Simulation summary

We ran MS-PBEl on Pd4Co3NiGe4 [I-42m] (remark: doubtful: it includes the strain energy of another functional's geometry) and found that its E_mix (ref. PdNiGe and PdCoGe, both P4/nmm) is 6.438 meV atom⁻¹. When Pd2CoNiGe2 [P-4m2] is calculated with RPA@PBEsol (remark: doubtful: it includes the strain energy of another functional's geometry), the E_mix (ref. PdNiGe and PdCoGe, both P4/nmm) is -10.76 meV atom⁻¹.